Computed values

amorphous InGaZnO4 (cooled at 3 K/ps), O atom (bonded to 1 In and 2 Ga; to 2 In and 1 Ga without the defect; 2.84 Å from the defect) at interstitial H (charge -1; as H on metal; nearest metals In at 1.8 Å, Ga at 2.1 Å, Ga at 2.6 Å, Ga at 2.8 Å and Ga at 2.8 Å)
functional: LAK on r2SCAN geometries
remark: such values missed their lab check; a learned potential made the glass; usually not the lowest form at this charge; includes a lasting rearrangement of the glass
¹⁷O quadrupole coupling constant (C_Q): 2.61 MHz

PtS₂ monolayer on a polar CuInP₂S₆ monolayer, polar layer strained into a √3×√3 on 1×1 coincidence cell at 30° rotation, its side without copper facing PtS₂ and its dipole pointing the opposite way
functional: optB86b-vdW
remark: not checked against measurements
VBM relative to the vacuum level above: -6.393 eV
E_CBM − E_vac (top side): -5.015 eV

hydroxylated bixbyite In2O3(111), with 3.4 bridging OH per nm², after adsorbing 1.1 HF per nm², reaction HF(g) → HF(surface, split or whole), 1.78 nm² cell
functional: rev-vdW-DF2//r2SCAN+rVV10
remark: not checked against measurements; a rebuilt layer, which a real surface needn't reach
mean ΔE_rxn from zero up to this coverage: -1.36 eV
mean differential reaction energy over the coverage step from 0.6 per nm² to this coverage: -1.38 eV

an isolated pair of neutral Ne and V atoms, lowest electronic state found, relative to the separate atoms
functional: scalar-relativistic PBE0
remark: not checked against measurements
potential energy of interaction with the atoms 2.6 Å apart: 0.090 eV

Σ29 (423)[11-2] symmetric tilt grain boundary in fluorite NiSi2
functional: DFT (PBEsol)
remark: not checked against measurements
interfacial work of separation: 1.81 J/m^2

wolfram (#223), vacancy-trapped fluorine, the lowest of the inequivalent W sites, vacancies in equilibrium, under 1 bar each of HF and H2, if no compound forms
functional: RPBE on rescaled r2SCAN geometries
remark: not checked against measurements
base-10 logarithm of the solid solubility of fluorine at 100 °C in atoms per matrix atom: -76.2
base-10 logarithm of the solid solubility of fluorine at 400 °C in atoms per matrix atom: -43.9
base-10 logarithm of the solid solubility of fluorine at 800 °C in atoms per matrix atom: -28.9

gas-phase ion-pair formation e⁻ + Mo(CO)2(PMe3) → Mo(CO)2⁻ + PMe3⁺ + e⁻
functional: PBE0-D3(BJ)//ωB97X-D3(BJ)
remark: not checked against measurements
thermochemical threshold E_th(0 K): 8.82 eV

the gas-phase reaction Se(iPr)Cl → SeCl + iPr
functional: a collision-limit estimate on PBE0-D3(BJ)
remark: not checked against measurements
log10 of an upper bound on the high-pressure rate constant in s⁻¹ at 200 °C: -7.8
log10 of an upper bound on the high-pressure rate constant in s⁻¹ at 300 °C: -3.1
log10 of an upper bound on the high-pressure rate constant in s⁻¹ at 400 °C: 0.2

monolayer MoS₂ with 2.9 Cl per nm² adsorbed, 1.40 nm² slab cell
functional: RPBE//r2SCAN+rVV10
remark: a rebuilt layer, which a real surface needn't reach; this coverage is unstable against its neighbours, or a lower structure was missed
change in vacuum level on surface modification, aligned to the potential in the slab interior: 0.38 eV

gas-phase dissociative ionization e⁻ + Si2H5(NiPr2) → SiH3SiH2NCH(CH3)2⁺ (rearranged) + iPr + 2 e⁻, parent molecule: (diisopropylamino)disilane
functional: B2GP-PLYP-D3(BJ)//ωB97X-D3(BJ)
remark: not checked against measurements
thermochemical threshold E_th(0 K): 7.93 eV

wet-etch step in which HF in water breaks the Ge-O bond of Ge(OH)₃-OSiH₃ (cluster model of the oxide formed on SiGe), with 3 extra explicit water molecules and 1 M etchant, via an associative route
functional: ωB97M-V/SMD//B3LYP-D4
remark: this method missed its lab check
activation free energy at 25 °C (largest rise from the reactants or any earlier minimum): 34.7 kJ mol⁻¹
log₁₀(k_TST/s⁻¹) per bond (25 °C, [etchant] = 1 M): 6.7
base-10 logarithm of the second-order rate constant per bond in L/(mol·s) from the Eyring equation at 25 °C and infinite dilution: 6.7

molybdenum (#229), vacancy-assisted Ru migration, on the Mo sublattice, in a pair with one Mo vacancy
functional: RPBE on r2SCAN geometries
remark: the same calculation in r2SCAN missed its lab check on differences between solutes
activation energy of diffusion with equilibrium vacancies: 3.51 eV
activation energy of diffusion at a fixed vacancy concentration: 0.72 eV

the gas-phase dissociative ionization e⁻ + TaF3 → TaF2⁺ + F + 2 e⁻
functional: CCSD(T)//ωB97X-D3(BJ)
remark: not checked against measurements
thermochemical threshold E_th(0 K): 14.71 eV

a-SiC:H with 42 at.% H (modeled as Si₄₀C₄₄H₆₀), reaction Si-Si + H2 → Si-H + H-Si of one molecule with one Si-Si bond, at one 2.49 Å bond picked for a low product, with the attacked Si bonded to 3 C and 1 Si, and the leaving Si to 1 H, 2 C and 1 Si at angles of 96°, 107° and 119° to the bond
functional: transition-state theory on r2SCAN+rVV10
remark: not checked against measurements; the glass is a bond-switching model; other bonds change too; no tunnelling or back reaction
log10 prefactor (s⁻¹, incl. ZPE term, 900 °C): 12.8

Cu2O(100) with 5.6 bridging OH per nm² (a model of copper's native oxide) versus amorphous SiO2 with 4.1 OH per nm², initial uptake of tetrakis(ethylmethylamido)hafnium with no inhibitor, precursor at 10 Pa
functional: transition-state theory on HSE06-D3(BJ)//r2SCAN+rVV10 (no better than guessing on published processes)
remark: r2SCAN+rVV10 missed its lab check on sticking probabilities; first steps on ideal surfaces, not a film's selectivity; one patch of a glass that a learned potential made; the slab has a lower form; this approach missed its lab check on selectivity; uptake on SiO2 may be too high; uptake on oxidised Cu may be too high
lg of the uptake rate on surface-oxidised Cu relative to that on SiO₂, at 150 °C: 0.0
lg of the uptake rate on surface-oxidised Cu relative to that on SiO₂, at 250 °C: 0.0
lg of the uptake rate on surface-oxidised Cu relative to that on SiO₂, at 350 °C: 0.0

antipolar orthorhombic (Pbca) HfO2 with Al on 6.25% of the cation sites and compensating vacancies on 1.56% of the O sites, with the dopants filling adjacent cation planes in turn, normal to the polar phase's b axis, stress-free, Hf30Al2O63 cell
functional: r2SCAN+rVV10
effective coordination number of aluminum: 5.2
average bond length of Al: 1.944 Å
effective coordination number of hafnium: 6.7
average bond length of Hf: 2.127 Å
effective coordination number of oxygen: 3.4
average bond length of O: 2.113 Å

the reaction Mo(HN(CH3)2)(NH)* → Mo(NH)* + HN(CH3)2* on Mo/N-terminated β-Mo2N(001)
functional: RPBE//rev-vdW-DF2
remark: this method puts whole depositions too far uphill; the program warned about an electronic state
reaction energy with each species adsorbed separately: 0.43 eV

the reaction IrCp(CO)2* → Ir(cyclo[CCHCHCHCH])(CO)2* + H* on Si-terminated IrSi(011) (axes b < a < c)
functional: harmonic transition-state theory on RPBE//rev-vdW-DF2
log10 k_fwd (s⁻¹) at 200 °C: 9.3
log10 k_fwd (s⁻¹) at 300 °C: 10.1
log10 k_fwd (s⁻¹) at 400 °C: 10.7
base-10 logarithm of the per-site reverse rate constant in s⁻¹ at 300 °C and unit coverages: 4.4
log10 of the fraction of gas-phase collisions with the surface that lead to reaction at 300 °C: -6.3

Nd-substituted wurtzite AlN (25% cation-site substitution), unstressed, disorder represented by a single Al₃₆Nd₁₂N₄₈ quasirandom cell
functional: DFT-LDA
remark: the same calculation in HSE06 missed its lab check; 4f levels left out
theoretical E_gap (counting any defect levels): 2.30 eV

gas-phase dissociative electron attachment e⁻ + 4-MeC6H4NH2 → C7H8N (SMILES Cc1ccc([NH])cc1) + H⁻, parent molecule: 4-methylaniline
functional: r2SCAN-D4//ωB97X-D3(BJ)
remark: not checked against measurements
thermochemical threshold E_th(0 K): 2.96 eV

gas-phase reaction TiCp2Me2 → TiCpMe2 + Cp
functional: r2SCAN-D4//PBE0-D3(BJ)
remark: not checked against measurements
bond dissociation energy at 298 K (as an enthalpy): 320.8 kJ mol⁻¹

SiBrN(CH₃)₂(ads) → SiN(CH₃)₂(ads) + Br(ads) on hexagonal MoSi₂(101̄1) (Si termination)
functional: harmonic transition-state theory on RPBE//rev-vdW-DF2
remark: the surface itself rearranges
base-10 logarithm of the per-site reverse rate constant in s⁻¹ at 300 °C and unit coverages: 4.1

c-CH(Si)CHCHCHCH adsorbed on TiSi(210) with Si termination (cell axes b < c < a)
functional: rev-vdW-DF2
nearest-neighbour distance from adsorbate Si to surface Si: 2.46 Å
minimum adsorbate–surface Si–Ti distance: 2.47 Å
minimum adsorbate–surface C–Ti distance: 2.63 Å
Si–C bond distance in the adsorbate: 1.99 Å
largest C-C bond length inside the adsorbate: 1.48 Å

Al₈Mo₃ (#12), Alᵢ, β = 101°
functional: r2SCAN + transition-state theory with r2SCAN vibrations
remark: this method missed its lab check on diffusion in compounds; the path runs obliquely to this direction
log10 D_d ∥ c (defect diffusivity in cm²/s, T = 300 °C): -14.1

Cu₂Cd Laves phase (#194)
functional: RPBE
remark: not checked against measurements
product of bulk resistivity and electron mean free path for current along a, with constant mean free path: 9.29 ×10⁻¹⁶ Ω m²
ρ₀λ product along c (constant mean free path approximation): 10.7 ×10⁻¹⁶ Ω m²
direction-averaged ρ₀λ product (constant mean free path approximation): 9.72 ×10⁻¹⁶ Ω m²

m-HfO₂ (space group P21/c) with substitutional Al at 6.25% of cation sites and F at 3.12% of anion sites, unstressed, disorder represented by a single Hf₃₀Al₂O₆₂F₂ quasirandom cell
functional: DFT-LDA
remark: not checked against measurements
energy referenced to the polar Pca21 structure: -49.4 meV per formula unit

amorphous HfO₂ with 6.7×10¹⁴ OH/cm², reaction MoOF4 → MoOF3* + F*, 1.19 nm² surface unit cell, gas-phase pressure of 10 Pa
functional: transition-state theory on optB88-vdW//r2SCAN+rVV10
remark: r2SCAN+rVV10 missed its lab check on sticking probabilities; a higher saddle may lie on the way; includes a rearrangement of the surface; one patch of a glass that a learned potential made; other bonds change too; the adsorbed molecule has a nearly broken bond
activation energy for reaction out of the adsorbed state from the Arrhenius equation at 250 °C: 0.91 eV
log10 k_fwd (k_fwd in s⁻¹, adsorbed reactant) at 250 °C: 5.0
lg(r_f / s⁻¹) per site, reverse reaction excluded, T = 250 °C: 4.2

β-carborundum, Y_C, charge state +3, off-center Y, free-carrier scattering neglected, defect concentration 1×10²⁰ cm⁻³
functional: HSE06 (partly with r2SCAN force constants) + T-matrix and Boltzmann transport
remark: the same calculation in r2SCAN missed its lab check on dopants that give free carriers; the defect's scattering is probably a little low; may not be converged in the phonon mesh; from a small supercell, whose images affect the defect strongly
phonon thermal conductivity at room temperature with defect-induced force-constant changes but no mass difference: 186 W/m-K

gaseous CH2(SiCl3)2, name: bis(trichlorosilyl)methane
functional: r2SCAN-D4//ωB97X-D3(BJ)
remark: not checked against measurements
first VDE of the corresponding monoanion: 2.97 eV

gaseous ScCl3(C2H4), name: trichloro(ethylene)scandium
functional: ωB97M-V//ωB97X-D3(BJ)
cation relaxation energy (E_rearranged − E_neutral geometry): -0.91 eV
energy change of the anion on relaxation from the neutral geometry: -0.79 eV

ferroelectric o-phase (Pca21) Hf₀.₅Zr₀.₅O₂ (001) layer between two grounded W (110) contacts, bcc tungsten constrained to the film's in-plane cell, ordered alloy 8 cationic layers thick, one domain, sharp interfaces, 1/2 surplus hydrogen per outer-layer cation on the top-electrode side, polarization defined against cubic fluorite and pointing to that side
functional: LDA on r2SCAN+rVV10 geometries
remark: not checked against measurements
internal electric field along the film normal (positive along the polarization): 0.7 MV/cm

CHOH(a) → CH(a) + OH(a) at the Si-terminated Mo₅Si₃(110) surface
functional: rev-vdW-DF2
stretched C-O bond length in the TS geometry (bond breaking): 1.80 Å
ν‡ (magnitude of the imaginary frequency, fixed slab): 328 1/cm
net adsorbate charge at the transition state from Bader analysis: -1.06 e
zero-point energy contribution to the forward activation barrier: -0.04 eV